| compound | symmetry | functional | bulk modulus [GPa] |
|---|---|---|---|
| Co-Au-Sn compound CoAuSn4 | P4/mmm | hybrid DFT (HSE06) | 86 |
| barium hexafluorogermanate | R-3m | DFT (PBEsol) | 58 |